r2SCAN+rVV10 gives RbDyCdBr6 [P-31c] (remark: 4f levels left out) an energy above hull of 31 meV/atom and a density of 4.28 g/cm³.

r2SCAN+rVV10 gives CaKI₂Br [P2₁/m] a nearest neighbours (Ca–Br) of 2.76 Å, a nearest neighbours (Ca–I) of 3.12 Å and a nearest neighbours (K–Br) of 3.18 Å.

HSE predicts that the potassium calcium magnesium arsenide K₂CaMgAs₂ [P-4m2] has a theoretical band gap of 1.9 eV.

r²SCAN predicts that the cobalt indium chromium sulfide CoInCrS₃ [P2₁/m] has a field gradient Vzz (Co) of 5.34 ×10²¹ V/m², a field gradient's asymmetry (Co) of 0.49, a quadrupole coupling size (Co) of 54.3 MHz, a highest NQR line (Co) of 11.3 MHz, a field gradient Vzz (In) of 3.90 ×10²¹ V/m² and a field gradient's asymmetry (In) of 0.87.

r²SCAN predicts that MnFeB2 [Pmn21] has an interband ε2 (0.5 eV) of 52, an interband ε2 (0.75 eV) of 44, an interband ε2 (1 eV) of 31, an interband ε2 (1.25 eV) of 29, an interband ε2 (1.5 eV) of 30 and an interband ε2 (2 eV) of 22.

r²SCAN predicts that La3Ag2In2 [C2/m] has an energy of formation of -0.5 eV per atom.

r²SCAN predicts that Ca3Sn [P63/m] has a colour CIELAB (L*) of 78, a colour CIELAB (a*) of -8, a colour CIELAB (b*) of 2 and a colour CIELAB (C*) of 8.

r²SCAN gives intermetallic Zr₂Ir₅Al [Pbam] a mean interband ε2 from 800 to 2500 nm of 35.

r2SCAN+rVV10 shifted to the HSE06 gap predicts that C10H10MnN4O10 [P21/c] has a refractive index at long wavelengths of 1.69, an electronic permittivity of 2.86, a refractive index at 589 nm of 1.72, a birefringence at long wavelengths of 0.355, a birefringence at 589 nm of 0.386 and a Abbe number of 34.

r²SCAN gives intermetallic La₂Ag₂In [Cmmm] an electrons per atom (filled shells, In 5s) of 1.2, a band centre from the Fermi level (filled shells, In 5s) of -5.40 eV, an electrons per atom (filled shells, In 5p) of 2.2 and a band centre from the Fermi level (filled shells, In 5p) of -1.54 eV.

r2SCAN+rVV10 gives Cs₄HTeI [I4mm] a mean Bader charge (Cs) of 0.76 e, a mean Bader charge (H) of -0.75 e, a mean Bader charge (Te) of -1.47 e and a mean Bader charge (I) of -0.82 e.

r2SCAN+U predicts that CaCuPu2O8 [Cmmm] has a volume of 13 Å³ per atom.

HSE gives YPuO5 [C2/c] a theoretical band gap of 3.0 eV.

r²SCAN predicts that MgNb2Pt9 [P4/mmm] has a field gradient Vzz (Mg) of 0.33 ×10²¹ V/m², a field gradient's asymmetry (Mg) of 0.00, a quadrupole coupling size (Mg) of 1.59 MHz, a highest NQR line (Mg) of 0.478 MHz, a field gradient Vzz (Nb) of 0.60 ×10²¹ V/m² and a field gradient's asymmetry (Nb) of 0.00.

r²SCAN predicts that Sc2MnCo3 [P63/mmc] has a permittivity at 633 nm (ε1) of -2.6 and a permittivity at 633 nm (ε2) of 22.

r2SCAN+U predicts that RbNi₃C₄O₁₂ [R32] has a net moment of 0.2 μB per atom.